CsRbNa₂SeS (#44)
functional: LDA
remark: doubtful: it includes the strain energy of another functional's geometry
formation energy referenced to the P4mm phases of CsRbNa₂S₂ and CsRbNa₂Se₂: 4.357 meV/atom